We ran r2SCAN+rVV10 with HSE06 band edges on interstitial Cr in monoclinic As2Se3 (P21/c) (remark: a lower state may be missing) and found that its zero-phonon transition energy for hole capture by the q = +1 defect is 1.12 eV, its relaxation energy for hole capture in charge state +1 is 0.17 eV, its average phonon energy ⟨ħω⟩ for hole trapping at a defect of charge +1 is 15 meV, its lower-bound estimate of the Huang–Rhys parameter S for hole trapping in charge state +1 is 11.4, its classical energy barrier for hole capture by multiphonon emission at charge +1 is 1.29 eV and its 300 K emission peak width (FWHM) for capture of a VBM hole by the +1 charge state is 0.23 eV.
We ran DD-RSH-CAM on Hf on Ga's site in Ga7AlAs8 (F-43m) (an ordered alloy, on the 24g site with 4 As neighbours at a mean 2.46 Å) (remark: this method missed its lab check on levels) and found that its zero-phonon transition energy for hole capture by the q = 0 defect is 1.35 eV, its relaxation energy for hole capture in charge state 0 is 0.08 eV, its peak emission energy E_em for hole capture at charge 0 (if radiative) is 1.28 eV and its 300 K emission peak width (FWHM) for capture of a VBM hole by the 0 charge state is 0.15 eV.
When B on Zn's site in Zn4SeS3 (P-43m) (an ordered alloy) is calculated with r2SCAN with HSE06 band edges (remark: this method missed its lab check on levels), the zero-phonon transition energy for hole capture by the q = -1 defect is 2.83 eV, the relaxation energy for hole capture in charge state -1 is 1.43 eV, the average phonon energy ⟨ħω⟩ for hole trapping at a defect of charge -1 is 32 meV, the classical energy barrier for hole capture by multiphonon emission at charge -1 is 0.34 eV and the 300 K emission peak width (FWHM) for capture of a VBM hole by the -1 charge state is 0.68 eV.
We ran hybrid DFT (HSE06) on a Co-on-Ti substitution in PZT 50/50 (R3m) (remark: this method missed its lab check on levels) and found that its zero-phonon transition energy for electron capture by the q = -1 defect is 2.54 eV, its Franck–Condon relaxation energy on electron trapping by the -1 charge state is 1.07 eV, its average vibrational quantum for electron capture by a centre of charge -1 is 71 meV, its classical barrier height E_b for radiationless electron capture at defect charge -1 is 0.50 eV, its photoluminescence peak energy for radiative recombination of a conduction-band electron with the defect in charge state -1 is 1.47 eV and its 300 K emission peak width (FWHM) for capture of a CBM electron by the -1 charge state is 0.69 eV.
When Al at an interstitial site in 2H-molybdenum ditelluride (P6_3/mmc) is calculated with r2SCAN+rVV10 with HSE06 band edges (remark: a lower state may be missing), the zero-phonon transition energy for electron capture by the q = 0 defect is 0.62 eV, the Franck–Condon relaxation energy on electron trapping by the 0 charge state is 0.04 eV and the 300 K emission peak width (FWHM) for capture of a CBM electron by the 0 charge state is 0.11 eV.
We ran r2SCAN with HSE06 band edges on an Ir-on-Mg substitution in rutile magnesium fluoride and found that its zero-phonon transition energy for hole capture by the q = 0 defect is 5.63 eV, its relaxation energy for hole capture in charge state 0 is 2.38 eV, its average phonon energy ⟨ħω⟩ for hole trapping at a defect of charge 0 is 50 meV, its lower-bound estimate of the Huang–Rhys parameter S for hole trapping in charge state 0 is 48.1, its classical energy barrier for hole capture by multiphonon emission at charge 0 is 1.11 eV and its 300 K emission peak width (FWHM) for capture of a VBM hole by the 0 charge state is 0.94 eV.
When a Pd-on-Bi substitution in α-bismuth telluride is calculated with r2SCAN+rVV10 with HSE06 band edges (remark: this method missed its lab check on levels), the zero-phonon transition energy for hole capture by the q = -1 defect is 0.51 eV, the relaxation energy for hole capture in charge state -1 is 0.21 eV, the average phonon energy ⟨ħω⟩ for hole trapping at a defect of charge -1 is 8 meV, the lower-bound estimate of the Huang–Rhys parameter S for hole trapping in charge state -1 is 25.4, the classical energy barrier for hole capture by multiphonon emission at charge -1 is 0.11 eV and the 300 K emission peak width (FWHM) for capture of a VBM hole by the -1 charge state is 0.24 eV.
When a Cd-on-Mg substitution in MgZnO2 (Pmc2_1) (ordered alloy) is calculated with DD-RSH-CAM, the zero-phonon transition energy for electron capture by the q = +1 defect is 4.50 eV, the Franck–Condon relaxation energy on electron trapping by the +1 charge state is 1.26 eV, the average vibrational quantum for electron capture by a centre of charge +1 is 45 meV, the lower bound on the Huang–Rhys factor S for electron capture in charge state +1 is 28.0, the classical barrier height E_b for radiationless electron capture at defect charge +1 is 2.07 eV and the photoluminescence peak energy for radiative recombination of a conduction-band electron with the defect in charge state +1 is 3.23 eV.
We ran DD-RSH-CAM on a K-on-B substitution in c-boron nitride (remark: not converged with the cell's size) and found that its zero-phonon transition energy for electron capture by the q = -1 defect is 2.89 eV, its Franck–Condon relaxation energy on electron trapping by the -1 charge state is 0.89 eV, its average vibrational quantum for electron capture by a centre of charge -1 is 111 meV, its lower bound on the Huang–Rhys factor S for electron capture in charge state -1 is 8.1, its classical barrier height E_b for radiationless electron capture at defect charge -1 is 1.11 eV and its photoluminescence peak energy for radiative recombination of a conduction-band electron with the defect in charge state -1 is 2.00 eV.
When interstitial Fe in ceria (CeO2) (Fm-3m) is calculated with r2SCAN with HSE06 band edges (remark: a lower state may be missing), the zero-phonon transition energy for hole capture by the q = +1 defect is 1.92 eV, the relaxation energy for hole capture in charge state +1 is 0.45 eV, the average phonon energy ⟨ħω⟩ for hole trapping at a defect of charge +1 is 53 meV, the lower-bound estimate of the Huang–Rhys parameter S for hole trapping in charge state +1 is 8.5, the classical energy barrier for hole capture by multiphonon emission at charge +1 is 1.20 eV and the 300 K emission peak width (FWHM) for capture of a VBM hole by the +1 charge state is 0.42 eV.
When interstitial Al in zinc-blende CdTe (F-43m) is calculated with DD-RSH-CAM (remark: a lower state may be missing; a charge may not be stable; the guest may have taken a host atom's site; this method missed its lab check on levels), the zero-phonon transition energy for hole capture by the q = +2 defect is 1.03 eV.
We ran hybrid DFT (HSE06) on a Pd-on-Cd substitution in wurtzite cadmium sulphide (P6_3mc) and found that its zero-phonon transition energy for hole capture by the q = -1 defect is 1.51 eV, its relaxation energy for hole capture in charge state -1 is 0.45 eV, its average phonon energy ⟨ħω⟩ for hole trapping at a defect of charge -1 is 22 meV, its classical energy barrier for hole capture by multiphonon emission at charge -1 is 0.62 eV, its peak emission energy E_em for hole capture at charge -1 (if radiative) is 1.06 eV and its 300 K emission peak width (FWHM) for capture of a VBM hole by the -1 charge state is 0.37 eV.
When Pt at an interstitial site in indium nitride is calculated with hybrid DFT (HSE06) (remark: an unsure finite-size correction; a lower state may be missing; this method missed its lab check on levels), the zero-phonon transition energy for electron capture by the q = +2 defect is 0.37 eV, the Franck–Condon relaxation energy on electron trapping by the +2 charge state is 0.85 eV, the average vibrational quantum for electron capture by a centre of charge +2 is 54 meV and the classical barrier height E_b for radiationless electron capture at defect charge +2 is 0.07 eV.
When W at an interstitial site in Al2SbAs (P-4m2) (ordered alloy) is calculated with r2SCAN+rVV10 with HSE06 band edges (remark: a lower state may be missing), the zero-phonon transition energy for hole capture by the q = 0 defect is 0.90 eV, the relaxation energy for hole capture in charge state 0 is 0.10 eV and the 300 K emission peak width (FWHM) for capture of a VBM hole by the 0 charge state is 0.17 eV.
When B at an interstitial site in beta-silicon nitride is calculated with DD-RSH-CAM (remark: a lower state may be missing; the guest may have taken a host atom's site; this method missed its lab check on levels), the zero-phonon transition energy for hole capture by the q = 0 defect is 4.14 eV.
We ran r2SCAN with HSE06 band edges + a polaron self-interaction correction on a Sr-on-Y substitution in YAl3N4 (Cm) (ordered alloy) (remark: this method missed its lab check on levels) and found that its zero-phonon transition energy for electron capture by the q = 0 defect is 2.53 eV, its Franck–Condon relaxation energy on electron trapping by the 0 charge state is 0.70 eV, its average vibrational quantum for electron capture by a centre of charge 0 is 65 meV, its lower bound on the Huang–Rhys factor S for electron capture in charge state 0 is 10.6, its classical barrier height E_b for radiationless electron capture at defect charge 0 is 1.20 eV and its 300 K emission peak width (FWHM) for capture of a CBM electron by the 0 charge state is 0.54 eV.
When interstitial Au in MgZnSe2 (P-4m2) (an ordered alloy) is calculated with r2SCAN+rVV10 with HSE06 band edges (remark: a lower state may be missing), the zero-phonon transition energy for hole capture by the q = -1 defect is 2.30 eV, the relaxation energy for hole capture in charge state -1 is 0.49 eV, the average phonon energy ⟨ħω⟩ for hole trapping at a defect of charge -1 is 26 meV, the lower-bound estimate of the Huang–Rhys parameter S for hole trapping in charge state -1 is 19.1, the classical energy barrier for hole capture by multiphonon emission at charge -1 is 1.65 eV and the 300 K emission peak width (FWHM) for capture of a VBM hole by the -1 charge state is 0.39 eV.
We ran r2SCAN with HSE06 band edges on Se on O's site in α-Ga2O3 (R-3c) and found that its zero-phonon transition energy for electron capture by the q = +1 defect is 2.78 eV, its Franck–Condon relaxation energy on electron trapping by the +1 charge state is 0.99 eV, its average vibrational quantum for electron capture by a centre of charge +1 is 57 meV, its lower bound on the Huang–Rhys factor S for electron capture in charge state +1 is 17.3, its classical barrier height E_b for radiationless electron capture at defect charge +1 is 0.80 eV and its 300 K emission peak width (FWHM) for capture of a CBM electron by the +1 charge state is 0.63 eV.
We ran DD-RSH-CAM on Ni on B's site in Al7BN8 (Cm) (an ordered alloy) (remark: this method missed its lab check on levels) and found that its zero-phonon transition energy for electron capture by the q = 0 defect is 4.19 eV, its Franck–Condon relaxation energy on electron trapping by the 0 charge state is 0.88 eV, its average vibrational quantum for electron capture by a centre of charge 0 is 88 meV, its lower bound on the Huang–Rhys factor S for electron capture in charge state 0 is 10.0, its classical barrier height E_b for radiationless electron capture at defect charge 0 is 3.13 eV and its photoluminescence peak energy for radiative recombination of a conduction-band electron with the defect in charge state 0 is 3.31 eV.
We ran r2SCAN with HSE06 band edges on Pt at an interstitial site in InAl3As4 (P-43m) (ordered alloy) (remark: a lower state may be missing) and found that its zero-phonon transition energy for electron capture by the q = +1 defect is 1.69 eV, its Franck–Condon relaxation energy on electron trapping by the +1 charge state is 0.37 eV, its average vibrational quantum for electron capture by a centre of charge +1 is 22 meV, its lower bound on the Huang–Rhys factor S for electron capture in charge state +1 is 16.7, its classical barrier height E_b for radiationless electron capture at defect charge +1 is 1.15 eV and its 300 K emission peak width (FWHM) for capture of a CBM electron by the +1 charge state is 0.34 eV.
When a C-on-Al substitution in InAlP2 (P-4m2) is calculated with hybrid DFT (HSE06) (remark: a charge may not be stable; this method missed its lab check on levels), the zero-phonon transition energy for hole capture by the q = 0 defect is 1.38 eV, the relaxation energy for hole capture in charge state 0 is 0.85 eV, the average phonon energy ⟨ħω⟩ for hole trapping at a defect of charge 0 is 14 meV, the lower-bound estimate of the Huang–Rhys parameter S for hole trapping in charge state 0 is 59.5, the classical energy barrier for hole capture by multiphonon emission at charge 0 is 0.08 eV and the peak emission energy E_em for hole capture at charge 0 (if radiative) is 0.53 eV.
When an Ag-on-Dy substitution in C-type dysprosia (lattice site of multiplicity 8 and Wyckoff letter a, bonded to 6 O, bond lengths averaging 2.28 Å) is calculated with hybrid DFT (HSE06), the zero-phonon transition energy for electron capture by the q = -1 defect is 2.96 eV, the Franck–Condon relaxation energy on electron trapping by the -1 charge state is 1.28 eV, the average vibrational quantum for electron capture by a centre of charge -1 is 54 meV, the lower bound on the Huang–Rhys factor S for electron capture in charge state -1 is 23.4, the classical barrier height E_b for radiationless electron capture at defect charge -1 is 0.56 eV and the photoluminescence peak energy for radiative recombination of a conduction-band electron with the defect in charge state -1 is 1.69 eV.
When B at an interstitial site in GaAl3P4 (P-43m) (ordered alloy) is calculated with r2SCAN with HSE06 band edges (remark: a lower state may be missing; a charge may not be stable), the zero-phonon transition energy for hole capture by the q = 0 defect is 1.69 eV, the relaxation energy for hole capture in charge state 0 is 0.23 eV, the average phonon energy ⟨ħω⟩ for hole trapping at a defect of charge 0 is 43 meV, the lower-bound estimate of the Huang–Rhys parameter S for hole trapping in charge state 0 is 5.2, the classical energy barrier for hole capture by multiphonon emission at charge 0 is 2.37 eV and the 300 K emission peak width (FWHM) for capture of a VBM hole by the 0 charge state is 0.28 eV.
When a Sr-on-Zn substitution in zinc selenide is calculated with hybrid DFT (HSE06) (remark: not converged with the cell's size), the zero-phonon transition energy for electron capture by the q = +1 defect is 2.23 eV, the Franck–Condon relaxation energy on electron trapping by the +1 charge state is 0.63 eV, the average vibrational quantum for electron capture by a centre of charge +1 is 18 meV, the classical barrier height E_b for radiationless electron capture at defect charge +1 is 1.03 eV, the photoluminescence peak energy for radiative recombination of a conduction-band electron with the defect in charge state +1 is 1.60 eV and the 300 K emission peak width (FWHM) for capture of a CBM electron by the +1 charge state is 0.43 eV.